Computed values

Crystal  Space group  System  Theory  Remark  Result
monoclinic SnSi3  Cm, #8  (001) in-plane biaxial strain of -1.5%  HSE  -  longest Sn bond length in the first coordination shell 2.592 Å; out-of-plane strain normal to (001) 0.979 %
Sn2O3  P21/c  -2.25% biaxial strain in the (001) plane  r²SCAN  -  longest Sn bond length in the first coordination shell 2.238 Å; out-of-plane strain normal to (001) 1.804 %
monoclinic Sn2TaNbO7  Cm, #8  under uniaxial strain of +3% in the [001] direction  r²SCAN  doubtful: two programs disagree under PBEsol  longest Sn bond length in the first coordination shell 2.731 Å
orthorhombic Si2CSn  Fmm2, #42  -  r²SCAN  -  longest Sn bond length in the first coordination shell 2.223 Å
triclinic Cu2ZnSnS3Se  P1, #1  under uniaxial strain of +1% in the [010] direction  r²SCAN  -  longest Sn bond length in the first coordination shell 2.547 Å; strain averaged over the two transverse directions -0.382 %
monoclinic CdSnS2  C2/m, #12  (001) in-plane biaxial strain of +2.4%  r²SCAN  -  longest Sn bond length in the first coordination shell 2.935 Å; out-of-plane strain normal to (001) -2.128 %
Ba2Sn3O8  C2/m  -0.75% biaxial strain in the (001) plane  HSE  -  longest Sn bond length in the first coordination shell 2.189 Å; out-of-plane strain normal to (001) 0.757 %
orthorhombic SnS  Cmc2_1, #36  pressure: 1 GPa  r²SCAN+rVV10  -  longest Sn bond length in the first coordination shell 2.662 Å; volumetric strain -3.218 %
monoclinic SnTiO3  P2_1/m, #11  (010) in-plane biaxial strain of +1.2%  r²SCAN+rVV10  -  longest Sn bond length in the first coordination shell 2.239 Å; out-of-plane strain normal to (010) -0.546 %
Sr2SnO2SeS  Cm  +0.5% biaxial strain in the (100) plane  r²SCAN  -  longest Sn bond length in the first coordination shell 1.984 Å; out-of-plane strain normal to (100) -0.350 %
ottemannite Sn2S3  -  (001) in-plane biaxial strain of -1.5%  r²SCAN+rVV10  -  longest Sn bond length in the first coordination shell 3.410 Å; out-of-plane strain normal to (001) 1.756 %
orthorhombic SnPbGe4  Imm2, #44  -  r²SCAN  -  longest Sn bond length in the first coordination shell 2.854 Å